Simulation summary

the reaction CuCl* → Cu* + Cl* on Al-terminated θ-CuAl2(001) precovered with 6.8 CH3 per nm², 1.46 nm² cell; rev-vdW-DF2 (remark: the saddle has no imaginary mode on a rigid slab; the surface itself rearranges; the layer rearranges into a higher form than its reference, and a lower one may exist); Cu-Cl distance in the transition state (breaking bond): 2.67 Å; net Bader charge on the adsorbate in the transition state: -1.17 e; zero-point correction to the forward barrier: -0.01 eV